Q: What does r2SCAN give for tetragonal Hf5Zn3 (space group P4/mmm) ((001)-plane biaxial strain: -2%)?
A: The cell volume per atom is 18.8 Å^3/atom.

Task: estimate the LDA result for trigonal CuAl5 (space group P-3m1).
Answer: electronic DOS in a window of about ±0.2 eV centered on the Fermi energy 0.406 states/eV per atom